Computed values

CaGa2O4 (Fd-3m) by r2SCAN -> mean electron effective mass 0.32 m_e
B7N2P4As (R3m) by OFR2 -> mean electron effective mass 0.31 m_e
Cd2Be2SSe3 (P3m1) by LAK -> mean electron effective mass 0.23 m_e
HfZr2S3Se3 (P3m1) by r2SCAN+D3(BJ) -> mean electron effective mass 0.62 m_e
BeZnTeSe (Cc) by PBEsol (remark: doubtful) -> mean electron effective mass 0.38 m_e
CsRb3S2 (P-4m2) by PBEsol -> mean electron effective mass 0.34 m_e
In4AlP5 (R3m) by HISS -> mean electron effective mass 0.13 m_e
Ga2TaNbO8 (Cm) by r2SCAN+D3(BJ) (remark: doubtful) -> mean electron effective mass 1.80 m_e
Na5InO4 (P2/m) by PBEsol -> mean electron effective mass 0.26 m_e
AsTeS2 (P1) by HSE06+D3(BJ) -> mean electron effective mass 0.23 m_e
LiAuS (Cmcm) by WC -> mean electron effective mass 0.39 m_e
CaAg2Te2 (P-3m1) by PBEsol -> mean electron effective mass 0.11 m_e
SrTiN2 (I-42d) by r2SCAN+D3(BJ)-ATM (remark: doubtful) -> mean electron effective mass 1.67 m_e
Ag2CuVTe4 (P-42m) by PBEsol (remark: doubtful) -> mean electron effective mass 1.58 m_e
Na3TaS4 (I-42m) by vdW-DF-cx -> mean electron effective mass 1.12 m_e
HfTi2C3 (P3m1) by r2SCAN -> mean electron effective mass 0.56 m_e
Al2PBi (I-42d) by r2SCAN (remark: doubtful) -> mean electron effective mass 0.32 m_e
NaPS (P21/m) by optPBE-vdW -> mean electron effective mass 0.37 m_e
GaAlBAs3 (P3m1) by PBEsol (remark: doubtful: the gap is so narrow that the bands may be inverted) -> mean electron effective mass 0.10 m_e
SnPb3Cl4I4 (P1) by r2SCAN+rVV10 -> mean electron effective mass 0.43 m_e
Ca2LaNbO6 (R3) by WC (remark: doubtful) -> mean electron effective mass 2.56 m_e
SrZn2Cl6 (C2/m) by AM05 -> mean electron effective mass 0.58 m_e
ZnAsP (I212121) by PBEsol -> mean electron effective mass 0.21 m_e
RbKTl2Br3Cl (Pm) by PBEsol -> mean electron effective mass 0.43 m_e